Formula  System  Theory  Remark  D(0 K) [eV]
the gas-phase dissociation NHCl⁻ → NH + Cl⁻  -  ωB97M-V//ωB97X-D3(BJ)  not checked against measurements  0.33
dissociation of gaseous IrF₂Cl⁺ into IrFCl and F⁺  -  ωB97M-V//ωB97X-D3(BJ)  not checked against measurements; a ground state's spin is unsure  10.19
gas-phase dissociation CH2NHMe⁺ → MeN=CH2 + H⁺  parent molecule: methylaminomethyl radical  ωB97M-V//ωB97X-D3(BJ)  not checked against measurements  9.15
dissociation of gaseous ReI₄⁺ into ReI₃ and I⁺  -  ωB97M-V//ωB97X-D3(BJ)  not checked against measurements; includes a large, rough spin-orbit shift  4.64
gas-phase dissociation Sn(NMe2)4⁻ → Sn(NMe2)3 + NMe2⁻  -  ωB97M-V//ωB97X-D3(BJ)  not checked against measurements  2.22
P + Cl⁻ dissociation channel of gas-phase PCl⁻  -  ωB97M-V//ωB97X-D3(BJ)  not checked against measurements  1.03
the gas-phase dissociation TiClBr⁺ → TiBr⁺ + Cl  -  ωB97M-V//ωB97X-D3(BJ)  not checked against measurements  3.79
removal of one neutral fluorine atom from gaseous GaFBr⁻ to leave GaBr⁻  -  ωB97M-V//ωB97X-D3(BJ)  not checked against measurements  5.88
the gas-phase dissociation SiH2FI⁻ → SiH2I⁻ + F  -  ωB97M-V//ωB97X-D3(BJ)  not checked against measurements  4.59
the gas-phase dissociation ZrCl(OMe)3⁺ → ZrCl(OMe)2 + OCH3⁺ (rearranged)  -  ωB97M-V//ωB97X-D3(BJ)  not checked against measurements  2.56
gas-phase dissociation CH2=CMeCOOMe⁺ → CH3C(CH2)C(O)OCH2⁺ + H  parent molecule: methyl methacrylate  ωB97M-V//ωB97X-D3(BJ)  not checked against measurements  1.80
gas-phase Br-loss channel [IrCl₃Br]⁺ → [IrCl₃]⁺ + Br  -  ωB97M-V//ωB97X-D3(BJ)  not checked against measurements; includes a large, rough spin-orbit shift; a ground state's spin is unsure  1.87
the gas-phase dissociation Ta(OEt)4⁻ → Ta(OEt)3⁻ + OEt  -  ωB97M-V//ωB97X-D3(BJ)  not checked against measurements; a structure keeps a stray imaginary mode  4.92
gas-phase dissociation SnH2(py)⁻ → SnH2⁻ + pyridine  py: pyridine  ωB97M-V//ωB97X-D3(BJ)  not checked against measurements  0.38
SnH₃(CF₃)⁻(g) → SnH₃⁻(g) + CF₃(g)  -  ωB97M-V//ωB97X-D3(BJ)  not checked against measurements  1.28
gas-phase dissociation GeCl(OEt)⁻ → Ge(OEt)⁻ + Cl  -  ωB97M-V//ωB97X-D3(BJ)  not checked against measurements  4.48
dissociation of gaseous SbOF₂⁺ into SbF₂ and O⁺  -  ωB97M-V//ωB97X-D3(BJ)  not checked against measurements; a ground state's spin is unsure  5.82
gas-phase dissociation BMe3(NMe3)⁺ → BMe3⁺ + NMe3  -  ωB97M-V//ωB97X-D3(BJ)  not checked against measurements  2.31
gas-phase dissociation AlH2(nBu)⁺ → AlH(nBu)⁺ + H  -  ωB97M-V//ωB97X-D3(BJ)  not checked against measurements  0.92
gas-phase dissociation AlH2(NHtBu)⁻ → AlH2 + NHtBu⁻  -  ωB97M-V//ωB97X-D3(BJ)  not checked against measurements; the ion is at best metastable  3.49
gas-phase dissociation IrCp(CO)⁺ → IrCp + CO⁺  -  ωB97M-V//ωB97X-D3(BJ)  not checked against measurements  10.09
gas-phase H-loss channel [HfHF]⁺ → [HfF]⁺ + H  -  ωB97M-V//ωB97X-D3(BJ)  not checked against measurements; spin-contaminated  2.58
formation of the CF₂⁻ fragment ion from gas-phase CF₂CFCF₂⁻ by neutral loss of C₂F₃  parent molecule: pentafluoroallyl radical  ωB97M-V//ωB97X-D3(BJ)  not checked against measurements  4.55
gas-phase dissociation InMe3(PH3)⁻ (in loosely held pieces) → InMe3⁻ + PH3  -  ωB97M-V//ωB97X-D3(BJ)  not checked against measurements  0.12
IrCl₃(OH)⁻(g) → IrCl₃⁻(g) + OH(g)  -  ωB97M-V//ωB97X-D3(BJ)  not checked against measurements; a ground state's spin is unsure  3.29
GeH₃ + H⁺ dissociation channel of the isolated, rearranged GeH₄⁺ ion  -  ωB97M-V//ωB97X-D3(BJ)  not checked against measurements  6.81
the gas-phase dissociation Ga(CH2SiMe3)Cl2⁺ → GaCl2 + CH2SiMe3⁺ (rearranged)  -  ωB97M-V//ωB97X-D3(BJ)  not checked against measurements  0.21
the gas-phase dissociation Mo(CF3)F5⁻ → Mo(CF3)F4⁻ + F  -  ωB97M-V//ωB97X-D3(BJ)  not checked against measurements  3.97
loss of H⁻ from gaseous AlH(SiH₃)⁻ to give Al(SiH₃)  -  ωB97M-V//ωB97X-D3(BJ)  not checked against measurements  2.84
loss of Cl⁻ from gaseous TaHCl₃⁻ to give TaHCl₂  -  ωB97M-V//ωB97X-D3(BJ)  not checked against measurements  2.73
gas-phase dissociation Nb(NMe2)4⁺ → Nb(NMe2)3 + NMe2⁺  -  ωB97M-V//ωB97X-D3(BJ)  not checked against measurements; a ground state's spin is unsure; the ion is taken intact, though it has a lower isomer  7.41
the gas-phase dissociation SiCpH3⁻ → SiCpH2⁻ (rearranged) + H  -  ωB97M-V//ωB97X-D3(BJ)  not checked against measurements; the ion is at best metastable  1.63